DFT results

[DFT-PBEsol] rhombohedral Zn2HfSiO6 [R3, #146]: ΔHf = -2.47 eV per atom
[vdW-DF2] tetragonal Au3SnSb2 [I4/mmm, #139] (remark: doubtful: it includes the strain energy of another functional's geometry): ΔHf = 0.03 eV per atom
[SCAN] triclinic CdHg4SeTe4 [P1, #1] (remark: doubtful: it includes the strain energy of another functional's geometry): ΔHf = -0.23 eV per atom
[DFT-PBEsol] orthorhombic cobalt diselenide: ΔHf = -0.37 eV per atom; vs observed: CoSe2 (Pa-3): formation enthalpy -105.5 kJ/mol (298.15 K, selected mean of calorimetric and electrochemical cell values)
[DFT-PBEsol] K6H4ClF [C2/m]: ΔHf = -0.91 eV per atom
[DFT-r2SCAN] trigonal NaAgCdSe2 [P3m1, #156] (remark: doubtful: it includes the strain energy of another functional's geometry): ΔHf = -0.73 eV per atom
[GAM] monoclinic Ca2ZrSnP3N [Pm, #6]: ΔHf = -0.37 eV per atom
[DFT-r2SCAN] monoclinic Ga8Al2N4As5P [Pm, #6]: ΔHf = -0.28 eV per atom
[DFT-HSE06] tetragonal Cs2GeCl4Br2 [I4/mmm, #139]: ΔHf = -1.42 eV per atom
[SevenNet-l3i5 (machine-learned potential)] monoclinic BiAsTe3 [P21/m, #11]: ΔHf = -0.10 eV per atom
[rVV10] tetragonal Sc2Pd2Sn [P4/mbm, #127] (remark: doubtful: it includes the strain energy of another functional's geometry): ΔHf = -0.84 eV per atom
[revTPSS] cubic Mg4SiGeO8 [F-43m, #216]: ΔHf = -2.62 eV per atom
[DFT-HSE06] NaSrPb3B3N6 [R-3m]: ΔHf = -0.28 eV per atom
[DFT-HSE06] tetragonal Ca4Cu [P-421c, #114]: ΔHf = 0.02 eV per atom
[DFT-r2SCAN] Ca3MnGa3Ge2 [P-62m]: ΔHf = -0.51 eV per atom
[DFT-PBEsol] orthorhombic MnFe3Co2Ni4 [Pmm2, #25] (remark: doubtful): ΔHf = -0.01 eV per atom